DFT results

| crystal | space group | system | method | DOS near EF (about ±0.2 eV) [states/eV per atom] |
|---|---|---|---|---|
| Ti2Nb3N5 | R-3m | +1% biaxial strain in the (11-20) plane | AM05 | 0.461 |